First-principles data

Within r²SCAN molecular dynamics, the recoil ejection of Al from the surface of initially bare Al(110), then modified (added O: 8.9 per nm²) (kick along the outward normal to the Al atom, which has 2 Al-Al and 4 Al-O bonds to the surface and lies 0.49 Å below the highest atom, 0.90 nm² cell at 0 K, one trajectory after a recoil of 15.51 eV) is found to have a force pulling the Al back (at 46.45 fs) of 1.95 eV/Å, a force pulling the Al back (at 55.45 fs) of 1.44 eV/Å, a force pulling the Al back (at 67.5 fs) of 0.93 eV/Å, a force pulling the Al back (at 80.78 fs) of 0.52 eV/Å and a force pulling the Al back (at 92.54 fs) of 0.36 eV/Å.